{"compound": "AlN (11-20) on a tetragonal MoO2 (100) substrate", "method": "r2SCAN+rVV10", "remark": "this method missed its lab check", "out-of-plane static dielectric constant of the film material (bulk value)": 7.74, "high-frequency relative permittivity ε∞ of the film's bulk crystal along the interface normal": 4.19}